Simulation summary

With DD-r2SCANH, we obtain for KAg₃SnSe₄ (P-43m, No. 215) a calculated band gap of 2.54 eV.
With HSEsol, we obtain for In₂GaNSb₂ (P3m1, No. 156) a calculated band gap of 0.00 eV.
With GW (G₀W₀@PBEsol), we obtain for NiCo (Pm-3m, No. 221) a calculated band gap of 0.00 eV.
Calculations on BaMoO₄ (Cmcm, No. 63) with GW (G₀W₀@PBEsol) yield a calculated band gap of 6.51 eV. In the lab, BaMoO4 (scheelite, I41/a) shows an optical gap of 4.3 eV (powder, solid-state synthesis at 900 C, crystallite size 154 nm, UV-Vis absorption).
Calculations on CsKZrF6 (P312) with DFT-PBEsol yield a calculated band gap of 6.98 eV.
Calculations on PtZn2Ga (P63/mmc) with DFT-HSE06 yield a calculated band gap of 0.00 eV.
With r2SCAN0, we obtain for PbZn₃O₄ (P-4m2, No. 115) a calculated band gap of 2.50 eV.
With DFT-PBEsol, we obtain for PbZn4SeTe4 (R3m) a calculated band gap of 0.35 eV.
With vdW-DF-C09, we obtain for TiInSn (Cmcm, No. 63) a calculated band gap of 0.00 eV.
With DFT-HSE06, we obtain for Pd₂Au (Immm, No. 71) a calculated band gap of 0.00 eV.
With DFT-HSE06, we obtain for Nb6VAl (Pm-3) a calculated band gap of 0.00 eV.
Calculations on Ti₄CuAg (P4/mmm, No. 123) with AM05 yield a calculated band gap of 0.00 eV.
With DFT-PBEsol, we obtain for ZrMoN (P4/nmm) (-0.5% uniaxial strain along [110]) a calculated band gap of 0.00 eV.
Calculations on ZnTe (P-3m1, No. 164) with r2SCAN+rVV10 yield a calculated band gap of 1.25 eV. In experiments on ZnTe (zincblende, F-43m), the band gap is 2.3 eV.
Calculations on SrCa₅O₆ (C2/m, No. 12) (-1% (001) biaxial strain) with DFT-HSE06 yield a calculated band gap of 5.17 eV.
With DFT-HSE06, we obtain for Zn₂Hg₄TeSe₅ (Cm, No. 8) a calculated band gap of 0.57 eV.